DFT results

At the LDA level, an alpha-Zr(11-20) slab [P6_3/mmc] (t_film = 9.6 Å) shows a vacuum work function of 3.40 eV. As measured, Zr (P63/mmc) has a work function of 4.05 eV (thermionic).